Simulation summary

1. GeSiSe4 in I-4, tetragonal: HSE06 computed band gap 2.34 eV
2. KSc4ZrOsIr3Au2 in P4mm: PBEsol bulk modulus K 110 GPa